the gas-phase reaction Ti(C5Me5)(OiPr)3 → Ti(C5Me5)(OH)(OiPr)2 + propene | PBE0-D3(BJ) (remark: not checked against measurements) | single-step enthalpy barrier at 298 K: 245.4 kJ mol⁻¹ | entropy of activation at 298 K and 1 bar (one step): -5 J/(mol K)
a-SiO2 (4.1 OH/nm²), W(CO)6 adsorbed on a full inhibitor layer of (dimethylamino)trimethylsilane (bound by SiMe3(NMe2) + H* → SiC3H9* + C2H7N; 2.8 per nm²), less one molecule per cell,, lateral cell area: 1.45 nm² | ωB97M-V//r2SCAN+rVV10 (remark: not checked against measurements; one patch of a glass that a learned potential made; the slab has a lower form) | non-dissociative adsorption energy (negative if bound): -0.67 eV
amorphous HfO2 with 6.7 OH per nm², reaction O-H* + Hf(NMe2)4 → O-Hf(NMe2)3* + HNMe2 (Hf(NMe2)4 = tetrakis(dimethylamido)hafnium) at a full inhibitor layer of (diethylamino)trimethylsilane (bound by SiMe3(NEt2) + H* → SiC3H9* + C4H11N; 2.5 per nm²), less one molecule per cell,, 1.19 nm² cell | ωB97M-V//r2SCAN+rVV10 (remark: not checked against measurements; from a constrained structure, not a true saddle; one patch of a glass that a learned potential made; the top may be a constrained point on the way into the layer) | transition-state level, with the zero of energy at the separated reactants: -1.00 eV | change in transition-state energy on inhibition, inhibited minus uninhibited, most favourable site on each surface: 1.13 eV
a-TiO2 (4.1 OH/nm²), HfCl4 adsorbed on a full inhibitor layer of butanethiol (bound by BuSH + OH* → C4H9S* + H2O; 2.7 per nm²), surface cell area 1.46 nm², p = 10 Pa | transition-state theory on rev-vdW-DF2//r2SCAN+rVV10 (remark: not checked against measurements; one patch of a glass that a learned potential made; with estimated vibrations) | log10 of the equilibrium fractional coverage by the intact molecule at 250 °C, ignoring reactions: 0.0
PbHf2C MAX phase | RPBE (remark: not checked against measurements) | spin-summed Fermi surface area: 22.5 Å⁻² | vF (Fermi-surface average): 7.11 ×10⁵ m/s | density of states at the Fermi level: 0.407 states/(eV atom)
the gas-phase protolysis Ir(acac)(CO)2 + HN(CH3)2 → Ir(N(CH3)2)(CO)2 + Hacac, Hacac: acetylacetone (enol), acac: acetylacetonate | ωB97X-D3(BJ) | 298 K reaction entropy at 1 bar: 21.9 J/(mol K) | ΣZPE(products) − ΣZPE(reactants): -3.2 kJ mol⁻¹
SiCl(a) → Cl(a) + Si(a) dissociation step on the Ir(111) facet | RPBE//rev-vdW-DF2 | activation barrier relative to the adsorbed reactant: 1.21 eV
c-In2O3, Cu_In, 6-fold O-coordinated In site, mean distance 2.18 Å, total magnetic moment 3 μB for q = +1 and 2 μB for q = 0 | HSE (remark: the spin is unsure; from an extrapolated curve; such barriers missed their lab check, and real ones can be far lower) | non-radiative electron-capture barrier by Marcus theory, starting from charge state +1: 0.60 eV
tetragonal (P42/nmc) Hf0.5Zr0.5O2 with Nb on 12.5% of the cation sites and N on 6.25% of the anion sites, stress-free, one quasi-random Hf14Zr14Nb4O60N4 cell | GGA-PBEsol (remark: not checked against measurements) | calculated energy band gap (counting any defect levels): 2.94 eV
Si0.5Ge0.5(100)-(2×1), with one H on each dimer atom, after replacing 6.5 H per nm² by I, removal of one surface atom as GeI(g), lateral cell area of 1.23 nm² | HSE06//r2SCAN+rVV10 (remark: not checked against measurements; an upper bound; one random arrangement of the alloy) | lowest removal energy found among the sites, with any ligands supplied by the surface: 4.50 eV
(2×1)-reconstructed Si(100) surface with one Si–OH and one Si–H per dimer, all Si–OH on the same side of the row, C atom (in C4H8O; bonded to H, O and C, and to Si of the surface) of reacted butanal (inserted into a surface Si-Si bond), adsorbate coverage of 0.85 per nm² | PBEsol ΔSCF on r2SCAN+rVV10 geometries (remark: other products may be lower) | C 1s XPS binding energy referred to the vacuum level of the surface before adsorption and calibrated to a single measured peak: 290.02 eV
Ru(0001) (clean) vs. a-Ta2O5 (4.7 OH nm⁻²), initial uptake of bis(ethylcyclopentadienyl)ruthenium after the inhibitor aniline (100 Pa; a layer with a one-molecule gap in each cell wherever it stays), precursor gas at 10 Pa | transition-state theory on rev-vdW-DF2//r2SCAN+rVV10 (no better than guessing on published processes) (remark: this method missed its lab check on sticking probabilities; first steps on ideal surfaces, not a film's selectivity; one patch of a glass that a learned potential made; the limits are for a further step that takes 1 s or no time; the slab has a lower form; this approach missed its lab check on selectivity; uptake on Ru(0001) may be too high; uptake on Ta2O5 is rough) | lower bound on the base-10 logarithm of the uptake rate on Ru(0001) relative to Ta2O5 at 150 °C: 12.6 | upper limit of the log10 uptake-rate ratio Ru(0001)/Ta2O5 at 150 °C: 24.5
In-Ga-Zn oxide (amorphous, 3:1:1 metal atomic ratio), O atom (bonded to 4 In; 3.57 Å from the defect) at an O vacancy holding one H (charge -1; as H on metal; the missing O was bonded to 3 In and 1 Ga; nearest metals Ga at 1.4 Å, In at 2.0 Å, In at 2.5 Å, In at 3.6 Å and Ga at 3.9 Å) | r²SCAN (remark: not checked against measurements; a learned potential made the glass; metals trap two of the electrons, and in HSE06 such forms are almost never as stable as charge +1; without the cell's charged background, about 0.2 eV higher per unit of positive charge; with the core hole its sign may differ) | O 1s binding energy shift in the initial-state approximation, relative to the O mean in the pristine film: -0.07 eV | initial-state O 1s core-level binding energy shift relative to the same atom in the defect-free structure: -0.09 eV
AlN, N_i-Ge_Al complex, energetically preferred configuration in each charge state | r²SCAN (remark: not checked against measurements) | (0/2-) charge transition level above the VBM: 3.87 eV | dε(0/-2)/dP, referenced to the VBM: 11 meV/GPa | d(EC − ET)/dp, 0/-2 level: 31 meV/GPa
N on O's site in amorphous In-Ga oxide (In:Ga = 1:2), at an O site originally bonded to Ga at 1.94 Å, Ga at 1.97 Å, In at 2.19 Å | r²SCAN (remark: a learned potential made the glass; not checked against measurements, and a related check on crystals missed; a single hole may be bound too weakly; one site in one model) | (+/0) charge transition level below the CBM: 1.07 eV | (0/-) charge transition level below the CBM: 0.52 eV | (+/0) charge transition level above the VBM: 0.81 eV | (0/-) charge transition level above the VBM: 1.36 eV
CH3CHCH2 adsorbed on the Cu(111) surface | rev-vdW-DF2 (remark: this method missed its lab check on binding energies) | harmonic Gibbs free energy of adsorption at 10 Pa and 200 °C: 0.76 eV | harmonic Gibbs free energy of adsorption at 10 Pa and 300 °C: 1.00 eV | harmonic Gibbs free energy of adsorption at 10 Pa and 400 °C: 1.23 eV
beta-Ga2O3 [C2/m], Vac_O-F_O complex, energetically preferred configuration in each charge state | DD-r2SCAN (remark: the pair may not be bound; not checked against measurements) | trace of the relaxation volume tensor for q = +3, EF at the VBM: 4.2 Å3 | ΔV_rel (q = +3, EF = EC): 25.7 Å3 | rate of change of the formation energy with equibiaxial tensile strain in (001), charge +3, Fermi level at the top of the valence band: 36 meV/% | ∂E_form/∂ε for [100] uniaxial loading with free lateral relaxation, tensile strain positive, charge +3, Fermi energy at the VBM: 55 meV/%
NH/ε-TaN(10-11) (N-terminated surface) | rev-vdW-DF2 (remark: this method missed its lab check) | reaction energy of formation from gaseous NH3 and gaseous H2: -1.63 eV
gas-phase reaction Al(CH3)Br2 → AlBr + CH3Br | transition-state theory on CCSD(T)//PBE0-D3(BJ) with Lindemann falloff (remark: the same calculation in ωB97M-V missed its lab check on main-group rates) | common logarithm of the gas-phase rate coefficient in s⁻¹ at 300 °C, N2 pressure 100 Pa: -24.1
Al(CH3) adlayer on the Mo(321) surface, simulation cell of 1.11 nm² in the surface plane | rev-vdW-DF2 | surface work function at 0.9 adsorbates/nm²: 4.20 eV | Δq_Bader per adsorbate (mean, negative for electron gain) at 0.9 nm⁻²: 0.36 e | surface work function at 3.6 adsorbates/nm²: 4.12 eV | Δq_Bader per adsorbate (mean, negative for electron gain) at 3.6 nm⁻²: 0.31 e | surface work function at 4.5 adsorbates/nm²: 4.24 eV | Δq_Bader per adsorbate (mean, negative for electron gain) at 4.5 nm⁻²: 0.28 e
amorphous In-Ga-Zn oxide (In:Ga:Zn = 1:2:1), O atom (neighbours Ga at 1.83 Å (which has 4 O), Zn at 1.95 Å (4 O), Zn at 1.97 Å (4 O); 2.98 Å from the defect) at an O vacancy holding one H (charge -1; as H on metal; the missing O was bonded to 1 In, 1 Ga and 1 Zn; nearest metals Ga at 1.7 Å, In at 2.1 Å, Zn at 2.5 Å, Ga at 2.9 Å and Ga at 3.1 Å) | LAK on r2SCAN geometries (remark: such values missed their lab check; a learned potential made the glass; it may ionize in a larger cell; metals trap two of the electrons, and in HSE06 such forms are almost never as stable as charge +1) | ¹⁷O quadrupolar coupling constant C_Q: 5.14 MHz | η (EFG): 0.34
reaction in water in which HO2⁻ retains its O–O bond while cleaving the Ga–O bond of a Ga(OH)2(H2O)-OGa(OH)2(H2O) cluster used to model Ga2O3, plus 3 explicit H2O, etchant conc. 1 M, route beginning with attachment of the incoming group to the metal | ωB97M-V/SMD//B3LYP-D4 (remark: this method missed its lab check; includes the metal's uptake of water; the metal may hold too few waters; forms with a further bridge, which can be much lower, were left out) | electronic energy ΔE of the prereaction complex referenced to the free reactants: -138.2 kJ mol⁻¹ | ΔE‡_el (separated reactants → TS1, Ga-O bond formation): -97.5 kJ mol⁻¹ | Eel(INT1, bond intact, new non-water group on the metal) − Eel(separated reactants): -102.8 kJ mol⁻¹ | TS2 electronic energy (H transfer, vs. free reactants): -99.5 kJ mol⁻¹ | relative electronic energy of intermediate 2 with the bond uncleaved and a new ligand other than water at the metal center (separated reactants = 0): -111.6 kJ mol⁻¹ | ΔE‡ of TS3 for 2 H transfers, measured from the separated reactants: -91.6 kJ mol⁻¹
bare W(100), one impact of a neutral 15 eV He atom, incident along the normal, on a line that passes 1.81 Å from W at the top and 1.89 Å from W at the top, slab at 0 K, depths below the host's highest atom, negative above it | r2SCAN molecular dynamics (remark: one trajectory, not a mean) | projectile depth d(t = 0.5 fs): -3.02 Å | projectile depth d(t = 2.9 fs): -2.37 Å | projectile depth d(t = 5.4 fs): -1.72 Å | projectile depth d(t = 7.8 fs): -1.07 Å | projectile depth d(t = 10.4 fs): -0.43 Å | projectile depth d(t = 13.2 fs): 0.22 Å
breaking of the Si-N bond of the SiN_x model cluster Si(NH2)2(OH)-N(SiH3)2 by the HF/H3O⁺ pair in water, with 3 extra water molecules treated explicitly, 1 mol L⁻¹ preassembled etchant, via an associative pathway | r2SCAN-D4/SMD//B3LYP-D4 (remark: this method missed its lab check) | G(reactant complex) − G(separated reactants) at 25 °C: -19.9 kJ mol⁻¹ | activation free energy ΔG‡ from the isolated reactants to TS1 at 25 °C (H transfer with formation of the Si-F bond): -11.9 kJ mol⁻¹ | relative Gibbs energy of intermediate 1 (adduct, 25 °C, separated reactants = 0): -48.7 kJ mol⁻¹ | free energy of the second transition state (2 hydrogen transfers) with respect to the isolated reactants at 25 °C: -51.8 kJ mol⁻¹ | ΔG(IM2) relative to isolated reactants (adduct, T = 25 °C): -94.8 kJ mol⁻¹ | ΔG‡ for Si-O bond formation via TS3 measured from the separated reactants at 25 °C: -71.3 kJ mol⁻¹
gas-phase reaction CH3F → CHF + H2 | ωB97M-V//PBE0-D3(BJ) (remark: not checked against measurements) | ΔH_298K of reaction: 382.0 kJ mol⁻¹
a Ge vacancy near the interface of SiO2 on Si0.75Ge0.25(001) strained to Si, 0.5 Å into the Si0.75Ge0.25 from interface 1, at a site bonded to 1 Ge + 3 Si | r²SCAN (remark: one site in one model; one charge is only metastable; includes a wider rearrangement of the stack; the same calculation in HSE06 missed its lab check) | (0/-1) charge transition level above the VBM of Si0.75Ge0.25: 1.24 eV
Zn2V3N [P4_132], r2SCAN-optimized geometry | LAK + Boltzmann transport with a constant mean free path (remark: the same calculation in r2SCAN missed its lab check) | low-field ordinary Hall constant at 295 K (positive if hole-like): -22.6 ×10⁻¹⁰ m³/C
InGaZnO4 in a low-density amorphous state at 5.53 g/cm³, O atom (neighbours Ga at 1.82 Å (which has 4 O), Ga at 1.84 Å (4 O), Zn at 1.97 Å (3 O); 2.66 Å from the defect) at an O vacancy (charge 0; the missing O was bonded to 2 Ga and 2 Zn; nearest metals Ga at 1.2 Å, Zn at 1.8 Å, Zn at 1.9 Å, Ga at 2.6 Å and Ga at 2.9 Å) | HSE06 on r2SCAN geometries (remark: such values missed their lab check; a learned potential made the glass) | ¹⁷O quadrupolar coupling constant C_Q: 4.81 MHz | η (EFG): 0.56
the gas-phase ion-pair formation e⁻ + AlMe2(nBu) → AlMe(nBu)⁺ + CH3⁻ + e⁻ | CCSD(T)//ωB97X-D3(BJ) (remark: not checked against measurements) | 0 K thermochemical threshold energy: 9.16 eV
methylated silica glass (SiCOH) with three Si atoms for every two methyl groups (simulation cell Si27C18O45H54), one CO2 molecule, lowest-energy interstitial site of one cell, centre 2.54 Å from the nearest pristine host atom, shortest contact with the host O···H 2.63 Å | PBE0-D3(BJ) on r2SCAN+rVV10 geometries (remark: not checked against measurements; the glass is a bond-switching model) | E_sol (vs. free gas, < 0 if bound): -0.43 eV
In-Ga-Zn oxide (amorphous, 1:3:6 metal atomic ratio), O atom (bonded to 2 Ga and 1 Zn; 3.78 Å from the defect) at an O vacancy holding two H (charge +2; as one H on metal and a hydroxyl; the missing O was bonded to 1 Ga and 3 Zn; nearest metals Ga at 1.7 Å, Zn at 2.0 Å, Zn at 2.1 Å, Zn at 2.4 Å and Ga at 3.3 Å) | HSE06 on r2SCAN geometries (remark: such values missed their lab check; a learned potential made the glass; includes a lasting rearrangement of the glass; the sign means little, as η is near 1) | ¹⁷O quadrupolar coupling constant C_Q: -4.90 MHz
GaN, Vac_N-Vac_Ga complex, spin state with total moment 0 μB for defect charge 0 and 1 μB for defect charge -1 | r²SCAN | ΔQ (0/-1): 7.91 amu^½ Å | maximum ionic displacement between the 0 and -1 charge states: 0.54 Å